Calculated properties

With SevenNet-0 (machine-learned potential), we obtain for CaBeAsH [No. 156] an elastic constant C44 of 33.25 GPa, a Poisson's ratio (Hill average) of 0.281, a longitudinal speed of sound in a polycrystal of 5.724 km/s, a transverse speed of sound in a polycrystal of 3.159 km/s and an elastic Debye temperature of 424.3 K.